Calculated properties

When AlCl3 on NiAl(110) (Al/Ni termination) precovered by 1,4-diisopropyl-1,4-diazabutadiene at 1.2 per nm² (1.64 nm² cell, iPr-dad: 1,4-diisopropyl-1,4-diazabutadiene) is calculated with r2SCAN+rVV10//rev-vdW-DF2 (remark: the same calculation in rev-vdW-DF2 missed its lab check on clean surfaces; the clean surface's cell may differ in width), the change in adsorbate binding energy from the clean surface (positive = weakened, negative = strengthened) is -0.41 eV.

When O trapped at a vacancy of Ru in RuTi (Pm-3m) is calculated with RPBE on rescaled r2SCAN geometries (remark: not checked against measurements), the log₁₀ c_v for 50% O trapping at 100 °C (c_v in vacancies per host atom) is -32.6, the log₁₀ c_v for 50% O trapping at 400 °C (c_v in vacancies per host atom) is -18.2 and the log₁₀ c_v for 50% O trapping at 800 °C (c_v in vacancies per host atom) is -11.6.

We ran GGA-PBEsol on the band of the antisymmetric deformation of CH3 bonded to Si (6 modes per cell) at the reacting site before the step Cl* + SiMe3* → SiMe3Cl (earlier: SiMe3Cl dissociates at its bond to Cl) on bare Ir(111) (1.0 nm² cell) (remark: not checked against measurements) and found that its absolute IR intensity A per cell (E-field perpendicular to the surface) is 3.2 km/mol.

When a Si–vacancy defect pair (Si_{Hf}–V_{O}) in baddeleyite-type HfO2 (on the O site with 3 Hf neighbours at a mean 2.08 Å, net spin 1 μB at charge -1 and 0 μB at charge -2) is calculated with r²SCAN (remark: this method missed its lab check), the (-/2-) CTL above the VBM is 4.47 eV and the (-/2-) CTL below the CBM is 0.12 eV.

When the aqueous cleavage of the Si-Ge bond of Si(OH)-Ge at a corner of a ten-atom cage cut from silicon and capped with H, as on a (111) face, with Si elsewhere (a cluster model of SiGe) by F⁻ (3 further explicit waters, etchant at 1 mol/L, associative path) is calculated with ωB97M-V/SMD//B3LYP-D4 (remark: this method missed its lab check), the G_rel of the reactant complex (RC) at 25 °C, with the infinitely separated reactants set to zero is 19.9 kJ/mol, the Gibbs free energy change at 25 °C from the separated reactants to transition state 1 (Si-F bond-forming step) is 38.3 kJ/mol, the relative Gibbs energy of intermediate 1 (adduct, 25 °C, separated reactants = 0) is 22.4 kJ/mol, the Gibbs energy of the 2nd intermediate with respect to the infinitely separated reactants at 25 °C (bond ruptured, new group attached to the centre) is 20.5 kJ/mol, the ΔG‡ for H transfer via TS3 measured from the separated reactants at 25 °C is 55.6 kJ/mol and the Gibbs free energy of the product complex relative to the separated reactants at 25 °C is -24.6 kJ/mol.

We ran PBE0-D4//rev-vdW-DF2 on solid Zr(C11H19O4)2(NMe2)2 (C11H19O4 has SMILES CC(C)(C)OC(=O)C=C([O-])OC(C)(C)C) (molecular crystal, space group P-1, 4 formula units per primitive cell, hypothetical packing copied from the Ti analogue) (remark: the same calculation in rev-vdW-DF2 missed its lab check on differences between like compounds) and found that its vibrationless sublimation energy Δ_subE at 0 K is 119.0 kJ/mol, its approximate solid-to-gas enthalpy change at 298 K (static energy change − 2RT) is 114.0 kJ/mol and its ΔE_disp (D4 part of the static sublimation energy) is 141.9 kJ/mol.

When interstitial O near the interface of amorphous Al2O3 on amorphous In3GaZn2O8 (2.3 Å into the amorphous Al2O3 from interface 1, bonded to 2 O at charge +2, bonded to 1 Al + 1 In + 1 Zn at charge -2) is calculated with HISS (remark: one site in one model; the defect moves or rebonds away from this site; its depth differs with its charge; the same calculation in HSE06 missed its lab check), the disproportionation energy U_eff for 2 D^q → D^(q+1) + D^(q−1), q = 0 is 0.74 eV and the disproportionation energy U_eff for 2 D^q → D^(q+1) + D^(q−1), q = -1 is 0.21 eV.

When a Ca–Ca defect pair (Ca_{Al}–Ca_{Al}) in α-Al2O3 (R-3c) (in its lowest form at each charge) is calculated with DD-r2SCAN (remark: the supercell may bias an open shell's anisotropy; not checked against measurements), the lowest principal elastic dipole moment at charge -1 and E_F = E_v (positive sign: defect expands the lattice) is 23.6 eV, the P_2 (principal elastic dipole components ordered P_1 ≤ P_2 ≤ P_3, positive = expansive), q = -1, E_F = E_VBM is 46.1 eV and the highest principal component of the elastic dipole tensor, P_max (charge state -1, Fermi level at the valence band maximum, positive for expansion of the host) is 54.0 eV.

When a Cu dopant on a Ti site (Cu_{Ti}) in rutile (TiO2) (net spin 1 μB at charge -2 and 0 μB at charge -3) is calculated with HSE (remark: the carrier changes its orbital on the way; depends on the cell's size; the host also self-traps holes; such barriers missed their lab check, and real ones can be far lower), the Marcus-theory energy barrier to hole capture, initial charge -3 is 1.55 eV.

We ran RPBE on r2SCAN geometries on Fe diffusing by the vacancy mechanism in hexagonal MoP (P-6m2) (on Mo's site, paired with a vacancy of Mo) (remark: not checked against measurements) and found that its solute–vacancy binding energy (positive = attractive) is 0.06 eV.

We ran PBEsol on r2SCAN geometries on Fe_{i} diffusion in tetragonal Ta (P42/mnm) (remark: the same calculation in r2SCAN missed its lab check) and found that its energy of the highest transition state relative to the substitutional impurity is 2.79 eV.

We ran HSE06 on r2SCAN+rVV10 geometries on layered hexagonal AlN alloyed with Li and P (16.7% and 16.7% of the cation sublattice, respectively), flat layers imposed (stress-free, one quasi-random Al32Li8P8N48 cell) (remark: this method missed its lab check) and found that its computed bandgap (counting any defect levels) is 1.7 eV.

When the aqueous cleavage of the Si-H bond of SiH(NH2)2-H (a cluster model of hydrogen-rich nitride or polysilazane) by water (3 further explicit waters, in pure water, associative path) is calculated with LC-ωPBE-D3(BJ)/SMD//B3LYP-D4 (remark: this method missed its lab check; the change with temperature is unreliable; another path, with a much lower barrier, may be taken instead), the base-10 logarithm of the per-bond Eyring rate (s⁻¹) in neat water at 80 °C is 1.8 and the base-10 logarithm of the per-bond Eyring rate (s⁻¹) in neat water at 160 °C is 2.4.

We ran HSE06 on r2SCAN geometries on an In atom (bonded to 5 O; 2.58 Å from the defect) at interstitial H (charge +1; as a hydroxyl; nearest metals In at 2.6 Å, In at 2.8 Å, In at 2.9 Å, In at 2.9 Å and In at 3.1 Å) in a-InZnO (In:Zn = 5:1) (remark: such values missed their lab check, which had only other elements; a learned potential made the glass) and found that its ¹¹⁵In NMR quadrupolar coupling parameter C_Q is 379 MHz.

When the band of the symmetric Hf-N stretch of NH2 bonded to Hf (one mode per cell) at the reacting site after the step N-H* + N-Hf(NH2)3* → (N)2Hf(NH2)2* + NH3 (earlier: HfCl4 binds at N-H and loses Cl as HCl, then NH3 replaces the grafted group's Cl with NH2, releasing HCl (three times)) on saturated AlN(10-10) with one Al–NH2 bond per topmost Al and one N–H bond per topmost N (0.9 nm² cell) is calculated with r2SCAN+rVV10 (remark: the product may have lower forms), the avg. bond length (stretching bonds) is 2.066 Å and the k_∥ (Cartesian, interatomic, along the bond) is 15.4 eV/Å².

When an O atom (neighbours Zn at 1.94 Å (which has 4 O), Zn at 2.05 Å (4 O), In at 2.07 Å (5 O), Zn at 2.13 Å (4 O); 1.94 Å from the defect) at an O vacancy (charge +2; the missing O was bonded to 1 In, 1 Ga and 1 Zn; nearest metals Zn at 1.9 Å, In at 2.2 Å, Zn at 2.5 Å, Ga at 3.1 Å and Zn at 3.4 Å) in InGaZnO4 (amorphous, quench rate = 270 K/ps) (1 eV broadening, energy scale calibrated to ZnO's measured peak) is calculated with LAK with a full core hole on r2SCAN geometries (remark: not checked against measurements; a learned potential made the glass; includes a lasting rearrangement of the glass), the O K-edge XANES peak height (absolute cross section, peak 1 of 4) is 1.10 Mb, the oxygen K-edge photoabsorption cross section at peak 2 of 4 is 0.55 Mb, the photoabsorption cross-section σ at the 3rd of 4 O K-edge peaks is 0.55 Mb and the maximum cross-section of the 4th of 4 peaks in the O K-edge absorption spectrum is 0.45 Mb.